crystal & space group & system & method & remark & result \\
\hline
amorphous InGaZnO4 of low density (5.53 g/cm³) & - & O atom (bonded to 1 In and 3 Zn at 1.92 to 2.06 Å), defect-free, quenched sample 6 & r²SCAN & such values missed their lab check; a learned potential made the glass; the sign means little, as η is near 1 & ¹⁷O C_Q -2.02 MHz; η (EFG) 0.96 \\
wurtzite AlN doped with 50% Sc on the cation sites, with the dopants aligned in continuous columns along the c axis & - & fully relaxed Al₂₄Sc₂₄N₄₈ supercell & r2SCAN+rVV10 & - & average effective coordination number of Al 4.0; average bond distance of Al to its bonded neighbors 1.907 Å; average effective coordination number of Sc 4.0; average bond distance of Sc to its bonded neighbors 2.094 Å; average effective coordination number of N 3.7; average bond distance of N to its bonded neighbors 1.979 Å \\
amorphous In₂O₃ & - & O atom (neighbours In at 2.15 Å (which has 5 O), In at 2.16 Å (6 O), In at 2.31 Å (6 O), In at 2.37 Å (5 O); 2.53 Å from the defect) at interstitial H (charge -1; as H on metal; nearest metals In at 1.9 Å, In at 2.0 Å, In at 2.9 Å, In at 3.0 Å and In at 3.2 Å) & HSE06 ΔSCF on r2SCAN geometries & not checked against measurements; a learned potential made the glass; usually not the lowest form at this charge; without the cell's charged background, about 0.2 eV higher per unit of positive charge & O 1s XPS binding energy shift vs. the mean over O atoms in the defect-free film -0.63 eV \\
a shorted capacitor of polar (Pca21) Hf0.5Zr0.5O2 (001) between W(110) electrodes & - & 8 cation planes thick, ordered alloy, bcc W strained to fit the film, abrupt single-domain model, polarization counted from cubic fluorite, with 1/2 O removed and 1/2 N added for each outermost cation at its top interface, polarized away from the top interface & r2SCAN+rVV10 & not checked against measurements & change in electron barrier height at the top interface relative to the stoichiometric interface 0.03 eV \\
wurtzite AlN with Er on 50% of the cation sites & - & stress-free, one quasi-random Al24Er24N48 cell & r²SCAN & the same calculation in r2SCAN+rVV10 missed its lab check & thickness-mode electromechanical coupling coefficient kt² 21.7 % \\
In₂S₃ (monolayer, structure type α-In₂Se₃) & - & in a form with sixfold metals and the middle anion moved towards a lower metal, on the polar form's lattice & LDA & not checked against measurements & ΔE relative to the polar phase -48.70 meV per 5-atom cell \\
t-HfO₂ (space group P42/nmc) with 6.25% La on cation sites, 1.56% compensating V_O and 3.12% uncompensated V_O, each per O site & - & zero external stress, random alloy modelled by one Hf₃₀La₂O₆₁ SQS & HSE06 & not checked against measurements; the tetragonal cell is distorted, and is tetragonal only on average & computed energy gap (counting any defect levels) 1.80 eV \\
wurtzite ZnO with Al on 12.5% of the cation sites and compensating vacancies on 6.25% of the cation sites & - & stress-free, one quasi-random Zn39Al6O48 cell, single domain & r2SCAN+rVV10 & this method missed its lab check & piezoelectric tensor component d33 14.2 pm/V; piezoelectric tensor component d31 -6.8 pm/V; piezoelectric tensor component d15 -13.0 pm/V; effective thin-film piezoelectric constant d33,f, clamped in plane, along c 7.19 pm/V \\
nickel monoaluminide & Pm3̄m & C_Ni–C_Ni pair (both C atoms off-center), CsCl-type structure, 108-site supercell & r²SCAN & not checked against measurements; the lone C has another site of nearly the same energy; may include binding to the vacancy beside C; the two sharing one site, which wasn't tried, may be lower; only an order of magnitude, with no vibrational entropy & log₁₀ K_pair at 100 °C (dilute-limit equilibrium ratio of pair concentration to the product of isolated-solute concentrations, all per host atom) 20.7; log₁₀ K_pair at 400 °C (dilute-limit equilibrium ratio of pair concentration to the product of isolated-solute concentrations, all per host atom) 11.5 \\
transfer of the cyclic CCHCHCHCHCH ligand from adsorbed Mo(cyclo[CCHCHCHCHCH])(C₆H₆) to the Mo(321) surface, giving Mo(C₆H₆)* and cyclo[CCHCHCHCHCH]* & - & - & RPBE//rev-vdW-DF2 & the barrier may be too low, as DFT didn't follow the whole path; the barrier may be far too high, as the path may not begin at the reactant's lowest pose & activation energy from the adsorbed reactant 0.57 eV \\
gaseous OsF4⁺ & - & quartet, cation of: osmium tetrafluoride & ωB97X-D3(BJ) & a ground state's spin is unsure & net Hirshfeld charge on the Os atom 1.19 e; Hirshfeld partial charge on each fluorine atom -0.05 e; Hirshfeld ρ_s(Os) 2.36; spin population (Hirshfeld) of each fluorine atom 0.16 \\
the aqueous cleavage of the Zn-O bond of Zn(OH)(H2O)2-OIn(OH)2(H2O) (a cluster model of an oxide of In, Ga, Zn or Sn, such as IGZO or ITO) by F⁻ & - & 3 further explicit waters, etchant at 1 mol/L, a path on which the metal first binds the new group & ωB97M-V/SMD//B3LYP-D4 & this method missed its lab check; the change with temperature is unreliable; the metal has fewer neighbors than in many solids, so may react far more easily than its film; the metal may hold too few waters; ωB97M-V's barriers on metals are below measured ones; forms with a further bridge, which can be much lower, were left out & overall free-energy barrier ΔG‡ (80 °C, largest climb from the reactants or any earlier minimum) 39.5 kJ/mol; decadic logarithm of the Eyring–Polanyi rate per bond in s⁻¹ at 80 °C with etchant at 1 mol dm⁻³ 7.0 \\
polar Pca2₁ Hf₀.₅Zr₀.₅O₂ containing Gd on 6.25% of cation sites together with compensating O-site vacancies on 1.56% of O sites & - & (111) thin film under -3% epitaxial strain, equal biaxial, one Hf₁₅Zr₁₅Gd₂O₆₃ SQS supercell, single-domain, Cartesian 1 along the longest lattice vector of the polar cell, 3 along +P with fluorite as the zero of polarization & LDA & not checked against measurements & 33 component of the piezoelectric stress tensor e -2.90 C m⁻²; 31 component of the piezoelectric stress tensor e -0.08 C m⁻²; 32 component of the piezoelectric stress tensor e -2.05 C m⁻²; 15 component of the piezoelectric stress tensor e 0.11 C m⁻²; 24 component of the piezoelectric stress tensor e 1.00 C m⁻² \\
amorphous In-Ga-Zn oxide (In:Ga:Zn = 2:1:1) & - & O atom (bonded to 1 In and 2 Ga at 1.84 to 2.06 Å), defect-free, quenched sample 3 & r2SCAN with semicore states & such values missed their lab check; a learned potential made the glass & ¹⁷O C_Q 5.24 MHz \\
HfO₂(001) (monoclinic, clean surface) & - & surface O atom (bonded to H and 2 Hf; donating an H bond to Br; 0.1 Å above the adsorbate-free surface's top heavy atom) beside reacted HBr (split into Br (on Hf) and H (on O)), coverage = 0.95/nm2 & HSE06 ΔSCF on r2SCAN+rVV10 geometries & its lab check passed, but had no case like this; the surface is metastable, as it has a lower form; other products may be lower & O 1s XPS peak position on a binding-energy scale zeroed at the adsorbate-free surface's vacuum level and calibrated with one measured line 537.47 eV; binding energy offset of the oxygen 1s photoemission peak from the substrate's own peak 1.42 eV \\
clean ruthenium (0001) surface & - & reaction Ru(EtCp)(NC4H4) → C11H12NRu* + H* (by C-H scission; Ru(EtCp)(NC4H4) = (ethylcyclopentadienyl)(pyrrolyl)ruthenium) at a full inhibitor layer of butanethiol (bound by BuSH → C4H9S* + ½ H2; 5.7 per nm²), cell footprint 1.57 nm², gas pressure set to 10 Pa & transition-state theory on optB88-vdW//r2SCAN+rVV10 & not checked against measurements; from a constrained structure, not a true saddle; the inhibitors move aside, over an unknown barrier; with estimated vibrations & Arrhenius activation energy E_a with the adsorbed state as initial state, T = 250 °C 5.63 eV; log10 k_fwd (k_fwd in s⁻¹, adsorbed reactant) at 250 °C -41.6; log10 of the reactive sticking probability at 250 °C -54.0 \\